Computed values

At the DD-PBE0 on HSE06 geometries level, Al on Si's site next to B on Si's site in diamond cubic Si (space group Fd-3m) (charge -1, spin 1/2, about C3v symmetry, nucleus: Si with 3 Si at 2.34 to 2.37 Å and 1 Al at 2.46 Å, 3.99 Å from the atom with the most spin, mean of 3 alike) (remark: probably depends on the cell's size) shows a site spin magnetisation (Voronoi-cell integration) of 0.015 electrons.